Computed values

formula; method; remark; result
Pm-3m SrTiO3(100)/Pa-3 FeS2(100) interface; r2SCAN+rVV10; -; "work of separation per unit area 0.891 J/m^2; shortest film–substrate distance 2.60 Å; interface dipole potential step ΔV 0.613 eV"
Fm-3m NaCl(110)/F-43m SiGe(110) interface; r2SCAN+rVV10; -; "work of separation per unit area 0.678 J/m^2; shortest film–substrate distance 2.46 Å; interface dipole potential step ΔV -1.92 eV"
P6_3/mmc GaS(0001)/F-43m BeSe(110) interface, fit 2; r2SCAN+rVV10; -; "work of separation per unit area 0.184 J/m^2; shortest film–substrate distance 3.55 Å; interface dipole potential step ΔV 0.0155 eV"
P6_3/m Si3N4(10-10)/R-3m Ba3As2O8(01-12) interface; r2SCAN+rVV10; -; "work of separation per unit area 1.82 J/m^2; shortest film–substrate distance 1.68 Å; interface dipole potential step ΔV 1.72 eV"
Fm-3m BaF2(111) on Ibam SiS2(100); r2SCAN+rVV10; -; "work of separation per unit area 0.148 J/m^2; shortest film–substrate distance 3.12 Å; interface dipole potential step ΔV 0.127 eV"
Pt(001) on ZrSiO4(100); r2SCAN+rVV10; this method failed a lab check: a work of adhesion's change between two substrates; "interface separation energy 1.13 J/m^2; work of adhesion (lesser of the work of separation and twice the metal surface energy) 1.13 J/m^2; contact angle 123 degrees"
I4/mmm In(110)/I4/mmm La2O2Te(103) interface; r2SCAN+rVV10; this method failed a lab check: work of separation; work of separation per unit area 0.632 J/m^2
P63/mmc Hf(10-11) on Pnma SrHfO3(001); r2SCAN+rVV10; this method failed a lab check: work of separation; work of separation per unit area 2.15 J/m^2
Rh(001) on Y2SiO5(001) (X2 oxyorthosilicate structure); r2SCAN+rVV10; this method failed a lab check: a work of adhesion's change between two substrates; "interface separation energy 1.34 J/m^2; work of adhesion (lesser of the work of separation and twice the metal surface energy) 1.34 J/m^2; contact angle 124 degrees"
Fd-3m NdMg2(100)/F-43m AlSb(100) interface, fit 2; r2SCAN+rVV10; this method failed a lab check: work of separation; work of separation per unit area 2.25 J/m^2
Im-3m Cs(110)/Fd-3m YRh2(110) interface; r2SCAN+rVV10; -; "work of separation per unit area 1.05 J/m^2; shortest film–substrate distance 3.22 Å; contact potential difference (CPD) -2.10 eV"
Fm-3m PrH2(111)/P6_3mc AlN(10-10) interface; r2SCAN+rVV10; this method failed a lab check: work of separation; work of separation per unit area 1.53 J/m^2
Fm-3m ThO2(111)/P-3m1 Nd2O2Se(0001) interface; r2SCAN+rVV10; -; "work of separation per unit area 2.41 J/m^2; shortest film–substrate distance 2.34 Å; interface dipole potential step ΔV 0.380 eV"
Fm-3m ThO2(111)/R-3m Ba3Nb2O8(0001) interface; r2SCAN+rVV10; -; "work of separation per unit area 0.663 J/m^2; shortest film–substrate distance 2.33 Å; interface dipole potential step ΔV 2.11 eV"
Fm-3m NaBr(100)/R-3m TlBiS2(0001) interface, fit 2; r2SCAN+rVV10; -; "work of separation per unit area 0.162 J/m^2; shortest film–substrate distance 3.18 Å; interface dipole potential step ΔV -0.183 eV"
TiAl(101) on HfO2(100) (polar orthorhombic hafnia structure); r2SCAN+rVV10; this method failed a lab check: a work of adhesion's change between two substrates; "interface separation energy 2.09 J/m^2; work of adhesion (lesser of the work of separation and twice the metal surface energy) 2.09 J/m^2; contact angle 88.8 degrees"